First-principles data

| Compound | Space group | Case | Theory | Remark | Result |
|---|---|---|---|---|---|
| β-phase Si3N4(0001) (areal densities: OH 6.0 nm⁻², NH 6.0 nm⁻²) | - | ordered monolayer of the silanetriol C4H12O3Si (O-H* + R-Si(OH)3 → O-Si(OH)2R* + H2O, R = butyl), 2 molecules per nm², 1 per cell | r²SCAN+rVV10 on rev-vdW-DF2 geometries | this kind of calculation missed its lab check; such changes were mostly too negative; the silanes aren't cross-linked | change in work function on coating (the step in the vacuum level, with no band bending) -0.35 eV |
| gaseous IrCp | - | name: (cyclopentadienyl)iridium | ωB97M-V//ωB97X-D3(BJ) | the singlet is spin-contaminated, so the true gap is probably about twice this | electronic energy of the singlet relative to the triplet 0.26 eV |
| shorted capacitor of wurtzite Al0.67Sc0.33N (0001) on Ti-ended TiN(111) and under Al(111) | - | 8 cation planes thick, ordered alloy with zigzag chains of the rarer cation, rock-salt TiN and fcc Al strained to fit the film, abrupt single-domain model, polarized away from the top interface | PBEsol on r²SCAN+rVV10 geometries | not checked against measurements; the bottom electrode is strained by up to 5.6%; an electrode reconstructed | out-of-plane electric field in the film (negative if it opposes the polarization) 3.7 MV/cm |
| amorphous SiO2 with 4.1 OH per nm² | - | reaction O-H* + (O)2InMe* → (O)3In* + CH4 (later ligand exchange; following O-H* + InMe3 → O-InMe2* + CH4 and then O-H* + O-InMe2* → (O)2InMe* + CH4; the grafted In is bonded to two O of the surface), 1.45 nm² cell | transition-state theory on ωB97M-V//r²SCAN+rVV10 | r2SCAN+rVV10 missed its lab check on barriers; may be largely strain; one patch of a glass that a learned potential made | log10 of the rate constant of crossing the barrier in s⁻¹ (from the start of the path, 100 °C) -6.9; log10 of the rate constant of crossing the barrier in s⁻¹ (from the start of the path, 200 °C) -2.8; log10 of the rate constant of crossing the barrier in s⁻¹ (from the start of the path, 300 °C) -0.2; log10 of the rate constant of crossing the barrier in s⁻¹ (from the start of the path, 400 °C) 1.7 |
| the reaction Al(CH3CH(CH2)CH3)3Cl* + RhCl2* → Al(CH3CH(CH2)CH3)2Cl* + Rh(CH3CH(CH2)CH3)Cl2* on Al/Rh-terminated RhAl(110) | - | - | harmonic transition-state theory on optB88-vdW//rev-vdW-DF2 | the same calculation in rev-vdW-DF2 missed its lab check on barriers; an adsorbate has partly split; a much lower path may exist; further bonds break past the saddle | log10 of the backward rate constant in s⁻¹ (300 °C, per site at unit coverages) -3.5 |
| clean (100)-oriented tungsten surface | - | one impact of a neutral 8 eV He atom, incident along the normal, on a line that passes 1.87 Å from W at the top and 1.94 Å from W at the top, slab at 0 K, depths below the host's highest atom, negative above it | r²SCAN molecular dynamics | one trajectory, not a mean | distance from the projectile to its nearest atom (at 22.8 fs) 1.42 Å; distance from the projectile to its nearest atom (at 27.9 fs) 1.92 Å; distance from the projectile to its nearest atom (at 32.1 fs) 2.14 Å; distance from the projectile to its nearest atom (at 35.8 fs) 2.30 Å; distance from the projectile to its nearest atom (at 42.8 fs) 3.06 Å; distance from the projectile to its nearest atom (at 46.3 fs) 3.56 Å |
| Ir | Fm-3m | jump of one solute Zn atom into a neighboring Ir vacancy, 2.72 Å jump with fractional vector 0, 0.5, 0.5 | r²SCAN + a wind-force scattering model | this method missed its lab check; its sign is often wrong in transition metals | electron-wind coefficient K, the wind's effective charge times the resistivity (negative if pushed along the electron flow) (current along the jump) 30 μΩ cm |
| Ti3Pd5 intermetallic | P4/mmm, no. 123 | r2SCAN structure | r²SCAN + Boltzmann transport with a constant mean free path | this method missed its lab check; the lattice has imaginary phonons at 295 K in one or more functionals; the mean Hall coefficient's sign depends on the scattering that is assumed; the bands' parts of the mean Hall coefficient nearly cancel, so unequal scattering could change even its sign; so anisotropic that a polycrystal's value can lie far from the mean | ordinary weak-field Hall coefficient at 295 K (negative if electron-like) (field along a) 0.219 ×10⁻¹⁰ m³/C; ordinary weak-field Hall coefficient at 295 K (negative if electron-like) (field along c) 1.10 ×10⁻¹⁰ m³/C; ordinary weak-field Hall coefficient at 295 K (negative if electron-like) (averaged over directions) 0.512 ×10⁻¹⁰ m³/C |
| the aqueous equilibrium HCl ⇌ Cl⁻ + H⁺ | - | - | ωB97M-V/C-PCM//B3LYP-D4 with no outer waters and a literature proton hydration energy | the same calculation in ωB97M-V/SMD missed its lab check | pKa at 25 °C -5.3 |
| five-coordinate site of α-AlF3(01-12) | - | reaction Al(SCH3)* + F* + CH3SH(g) → Al(SCH3)2* + HF(g) at a top Al atom (originally bonded to 5 F), 1.92 nm² cell | ωB97M-V//r²SCAN+rVV10 | not checked against measurements; a state may be metastable | reaction energy of the ligand's uptake 1.11 eV |
| bare Cu(111) | - | MoCl5 adsorbed on a full inhibitor layer of acetic acid (bound by AcOH → C2H3O2* + ½ H2; 6.7 per nm²), 1.48 nm² cell | r²SCAN+rVV10 | not checked against measurements; the adsorbed precursor is ionized, so this holds only at about one per cell | molecular adsorption energy (negative if bound) -1.30 eV |
| Cl⁻ + BCl2BCl⁺ ion-pair channel of gas-phase B2Cl4 under electron impact | - | parent molecule: diboron tetrachloride | ωB97M-V//ωB97X-D3(BJ) | not checked against measurements | thermochemical threshold energy at 0 K 8.67 eV |
| 4H-silicon carbide | - | substitutional Mn on the Si site (Mn_Si), 4H polytype, quasi-cubic (k) Si site, charge -2, 5 unpaired electrons, no free-carrier scattering, 1e20 defects/cm³ | HSE06 (partly with r²SCAN force constants) + T-matrix and Boltzmann transport | the same calculation in r2SCAN missed its lab check on dopants that give free carriers; the defect's scattering is probably a little low; leaves out scattering by the defect's spin or reorientation | mean phonon-defect scattering rate from the force-constant change alone (2 THz) 0.11 ns⁻¹; mean phonon-defect scattering rate from the force-constant change alone (3 THz) 0.59 ns⁻¹; mean phonon-defect scattering rate from the force-constant change alone (4 THz) 2.1 ns⁻¹; mean phonon-defect scattering rate from the force-constant change alone (6 THz) 30 ns⁻¹; mean phonon-defect scattering rate from the force-constant change alone (8 THz) 140 ns⁻¹; mean phonon-defect scattering rate from the force-constant change alone (12 THz) 82 ns⁻¹ |
| Sn at the (10-12)[1-210] symmetric tilt grain boundary of hcp Ru | - | substituting for Ru 1.9 Å from the boundary plane, one solute atom per 0.69 nm² | r2SCAN | this method missed its lab check | segregation energy from a substitutional site in bulk Ru (negative if bound) -0.12 eV |
| 6-cation-layer rutile (P42/mnm) SnO2(100) slab in vacuum | - | in-plane lattice relaxed, with areas as cut, bare | r²SCAN+rVV10 | not checked against measurements | spacing between cation layers 1 and 2 (counted from the surface, mean of both faces) 2.401 Å; spacing between cation layers 2 and 3 (counted from the surface, mean of both faces) 2.381 Å; spacing between cation layers 3 and 4 (counted from the surface, mean of both faces) 2.381 Å |
| the aqueous oxidation of the Si-Si bond of Si(GeH3)(SiH3)(OH)-SiH3 (a cluster model of SiGe) by peracetic acid | - | 3 further explicit waters, etchant at 1 mol/L, multistep oxidation | ωB97M-V/SMD//B3LYP-D4 | this method missed its lab check | Gibbs energy of the reactant complex relative to the separated reactants (25 °C) 23.0 kJ/mol; Gibbs energy of the first transition state relative to the separated reactants (Si-O forms and 2 H transfers, 25 °C) 81.5 kJ/mol; Gibbs energy of the first intermediate relative to the separated reactants (adduct, 25 °C) 75.5 kJ/mol; Gibbs energy of the second transition state relative to the separated reactants (H transfer, 25 °C) 79.1 kJ/mol; Gibbs energy of the second intermediate relative to the separated reactants (adduct, 25 °C) 73.6 kJ/mol; Gibbs energy of the third transition state relative to the separated reactants (Si-O forms, Si-Si breaks, O-O breaks and 3 H transfers, 25 °C) 92.4 kJ/mol |
| M-phase (P21/c) HfO2 (011) film with 8 layers of metal ions and vacuum on both sides | - | bare | r²SCAN+rVV10 | not checked against measurements | surface energy (mean of both faces) 1.98 J/m²; energy relative to the bulk monoclinic (P21/c) phase 576.9 meV per cation; magnitude of the difference between its faces' vacuum levels 0.00 eV |
| interstitial H in amorphous In-Ga-Zn oxide (In:Ga:Zn = 1:4:1) | - | charge +1, as a hydroxyl whose O is bonded to Ga at 1.97 Å, Ga at 2.03 Å, with the next O 2.06 Å from H | r2SCAN | a learned potential made the glass; this method's wavenumbers just missed their lab check | harmonic O-H stretch wavenumber 3546 cm-1; O-H bond length 0.976 Å; Bader charge of H 0.60 e |
| polar orthorhombic (Pca21) Hf0.25Zr0.75O2 with uncompensated vacancies on 3.12% of the O sites | - | stress-free, one quasi-random Zr24Hf8O62 cell, uniform polarization reversal through the tetragonal structure | LDA | not checked against measurements | switching barrier 50.0 meV per formula unit; energy of the reversed state relative to the start, with the dopants left in place 0.6 meV per formula unit; spontaneous polarization (half the charge switched along c) 58.8 μC/cm² |
| W substituting for Si at the (114)[1-10] symmetric tilt grain boundary in C11b WSi2 | - | substituting on the most compressed Si site, one antisite atom per 0.82 nm² | r2SCAN | not checked against measurements | segregation energy from a substitutional site in bulk WSi2 (negative if bound) -1.77 eV |
| borophosphosilicate glass with three B and two P to 14 Si (modelled as Si28B6P4O75) | - | reaction B-O + H2O → B-OH + H-O of one molecule with one B-O bond, at one 1.35 Å bond picked as typical, with the attacked B bonded to 3 O, and the leaving O to 1 B and 1 Si at an angle of 142° to the bond, at the transition state | r²SCAN+rVV10 | the glass is a bond-switching model | Bader charge of the attacked B 2.44 e; Bader charge of the leaving O -1.53 e; Bader charge of the molecule's O -1.40 e; Bader charge of the transferred H 0.64 e |
| gas-phase reaction TiMe3 → TiMe2 + Me | - | - | ωB97M(2)//PBE0-D3(BJ) | - | bond dissociation enthalpy at 298 K 271.3 kJ/mol |
| clean p(2×2)-reconstructed Ge(100) surface with asymmetric (buckled) dimers after uptake of 7.8 Br atoms/nm² | - | reaction Br(g) → Br(surface), 1.28 nm² cell | r²SCAN+rVV10 | this method missed its lab check on metals; a rebuilt layer, which a real surface needn't reach | mean reaction energy (from zero up to this coverage) -2.86 eV |
| initially bare (110)-oriented rutile TiO2 after a surface uptake of 3.5 × 10¹⁴ HCl/cm² | - | removal of one surface atom as H2O(g), 1.15 nm² cell | RPBE//r²SCAN+rVV10 | not checked against measurements; a rebuilt layer, which a real surface needn't reach; an upper bound; sensitive to the slab's thickness | removal energy (at the easiest site found, with any ligands taken from the surface) 0.58 eV |